DFT results

According to RPBE at r²SCAN's lattice, B incorporated on the Ga sublattice complexed with Ca incorporated on the Ga sublattice in GaN (defect charge 0, Cs point symmetry) has a minimum B-N bond distance at the defect site of 1.453 Å.